1. TaCl5* dissociation into TaCl4* and Cl* on Al-terminated Al3Ta(110) with 17.9 preadsorbed Ta atoms per nm², periodic surface cell of 1.4 square nanometres: rev-vdW-DF2 (remark: further bonds break past the saddle) tantalum-chlorine distance in the activated complex (bond being broken) 2.84 Å, magnitude of the TS imaginary frequency with the slab atoms held fixed 77 cm⁻¹, total net Bader charge of the adsorbed species in the TS geometry -1.96 e, change in forward activation energy on including zero-point energy -0.01 eV